Compound  System  Theory  Remark  Result
bare Ru(0001)  surface Ru atom (bonded to H and 9 Ru, and to C of the adsorbate; 0.1 Å above the adsorbate-free surface's top heavy atom; one of 2 alike) beside the adsorbed product of the step Me* → CH2* + H* (earlier: Me is adsorbed alone), coverage 0.99 per nm²  RPBE ΔSCF on r2SCAN+rVV10 geometries  the product may have lower forms  Ru 3d5/2 core-level binding energy (CLBE, Fermi-level reference, aligned to one measured peak) 279.81 eV; XPS chemical shift of Ru 3d5/2 from the substrate component -0.19 eV
clean (110) surface of RuAl  surface Ru atom (bonded to 6 Al and 4 Ru, and to 2 C and Co of the adsorbate; 0.3 Å above the adsorbate-free surface's top heavy atom) beside reacted CoCp2 (split into C10H8Co (on Ru) and 2 × H (on Ru)), θ = 1.00 nm⁻²  r2SCAN ΔSCF on r2SCAN+rVV10 geometries  its lab check passed, but had no case like this; its calibration, in a metal, may not carry over; other products may be lower  Ru 3d5/2 core-level binding energy (CLBE, Fermi-level reference, aligned to one measured peak) 279.14 eV
bare RuO2(110)  -  r2SCAN ΔSCF on r2SCAN+rVV10 geometries  its calibration, in a metal, may not carry over  bulk Ru 3d5/2 binding energy (interior line, referenced to the Fermi level, calibrated to one measured line) 280.87 eV
Si(100)-(2×1) with one OH and one H coadsorbed on each dimer in a non-alternating arrangement along the row  Ru atom (in O3Ru; bonded to 3 O, and to Si of the surface) of reacted RuO4 (split into O2Ru (on Si) and 2 × O (on Si)), θ = 0.85 nm⁻²  PBEsol ΔSCF on r2SCAN+rVV10 geometries  its lab check passed, but had no case like this; its calibration, in a metal, may not carry over; other products may be lower; less sure, as electrons probably drifted into a level that the hole pulls down; less sure for a transition metal in a compound  Ru 3d5/2 BE (vs. E_vac of the adsorbate-free surface, one-point calibration to experiment) 283.64 eV